Simulation summary

1. Cd32SnTe31 [P-43m]: r2SCAN+rVV10 largest atomic moment 0.33 μB, magnetisation 0.01 T
2. Fe11Co5 [P4/mmm]: r2SCAN largest atomic moment 2.92 μB, magnetisation 2.47 T, size of the spin polarisation at Fermi level 33 %
3. AlCe2Ge6 [C2/m, monoclinic]: r2SCAN largest atomic moment 0.95 μB, magnetisation 0.00 T, size of the spin polarisation at Fermi level 0.00 %, lead of parallel spins over the best other order -5 meV per magnetic atom
4. TcV8Sc7O32 [C2, monoclinic]: r2SCAN largest atomic moment 1.72 μB, magnetisation 0.00 T, lead of parallel spins over the best other order -1 meV per magnetic atom
5. Pd7MnP2 [I4/mmm, tetragonal]: r2SCAN (remark: the magnetic order is undecided) largest atomic moment 4.31 μB, magnetisation 0.36 T, size of the spin polarisation at Fermi level 16 %, lead of parallel spins over the best other order 4 meV per magnetic atom
6. GaMn5 [C2/m, monoclinic]: r2SCAN largest atomic moment 3.77 μB, magnetisation 0.00 T, size of the spin polarisation at Fermi level 0.00 %, lead of parallel spins over the best other order -168 meV per magnetic atom
7. UV2O6 [P-31m]: r2SCANh largest atomic moment 1.10 μB, magnetisation 0.45 T, lead of parallel spins over the best other order 10 meV per magnetic atom
8. TiAl7Cu8O16 [R-3m, rhombohedral]: B3LYP (remark: the magnetic order is undecided) largest atomic moment 0.69 μB, magnetisation 0.00 T, lead of parallel spins over the best other order -3 meV per magnetic atom
9. UCr2O6 [P-31m, trigonal]: r2SCAN+U largest atomic moment 2.36 μB, magnetisation 0.00 T, lead of parallel spins over the best other order -39 meV per magnetic atom
10. Ru2Mn3Si3 [P63/mcm, hexagonal]: r2SCAN largest atomic moment 3.47 μB, magnetisation 0.00 T, size of the spin polarisation at Fermi level 0.00 %, lead of parallel spins over the best other order -23 meV per magnetic atom
11. CrBiCa2O6 [Cmc21, orthorhombic]: r2SCAN+U (remark: the magnetic order is undecided) largest atomic moment 0.80 μB, magnetisation 0.08 T, lead of parallel spins over the best other order 0.0 meV per magnetic atom
12. A15 SnZr3: r2SCAN largest atomic moment 0.17 μB, magnetisation 0.13 T, size of the spin polarisation at Fermi level 17 %, lead of parallel spins over the best other order 7 meV per magnetic atom
13. Mn13Cu11O32 [R32, rhombohedral]: r2SCAN+U largest atomic moment 4.19 μB, magnetisation 0.57 T, lead of parallel spins over the best other order -19 meV per magnetic atom
14. Bi15NiV16O64 [I-4m2]: r2SCAN largest atomic moment 1.74 μB, magnetisation 0.01 T
15. Al2CoFe [P4/mmm, tetragonal]: r2SCAN largest atomic moment 1.74 μB, magnetisation 0.21 T, size of the spin polarisation at Fermi level 56 %
16. V7RhAg8F48 [R-3, rhombohedral]: r2SCANh (remark: the magnetic order is undecided) largest atomic moment 0.82 μB, magnetisation 0.03 T
17. Cu2MgBa2 [Immm, orthorhombic]: r2SCAN largest atomic moment 0.03 μB, magnetisation 0.02 T, size of the spin polarisation at Fermi level 13 %, lead of parallel spins over the best other order 4 meV per magnetic atom
18. Ti16Fe12CdCa3O48 [R3, rhombohedral]: r2SCAN+U (remark: the magnetic order is undecided) largest atomic moment 3.43 μB, magnetisation 0.67 T, lead of parallel spins over the best other order 0.0 meV per magnetic atom
19. V5Ba5O14 [P-3m1, trigonal]: r2SCAN+U (remark: the magnetic order is undecided) largest atomic moment 1.81 μB, magnetisation 0.23 T, lead of parallel spins over the best other order 0.0 meV per magnetic atom
20. FeCaSi2O6 [C2/c, monoclinic]: r2SCAN+U largest atomic moment 3.48 μB, magnetisation 0.00 T, lead of parallel spins over the best other order -2 meV per magnetic atom
21. CuNi3N [Pm-3m, cubic]: r2SCAN largest atomic moment 0.31 μB, magnetisation 0.23 T, size of the spin polarisation at Fermi level 43 %, lead of parallel spins over the best other order 9 meV per magnetic atom
22. FeMn7 [Im-3m, cubic]: r2SCAN largest atomic moment 3.61 μB, magnetisation 0.52 T, size of the spin polarisation at Fermi level 32 %
23. GdTeI [Pmmn, orthorhombic]: r2SCAN+rVV10 largest atomic moment 7.02 μB, magnetisation 0.00 T, lead of parallel spins over the best other order -4 meV per magnetic atom
24. Ru2FeBa3O9 [P63/mmc, hexagonal]: r2SCAN largest atomic moment 3.77 μB, magnetisation 0.00 T, size of the spin polarisation at Fermi level 0.00 %, lead of parallel spins over the best other order -15 meV per magnetic atom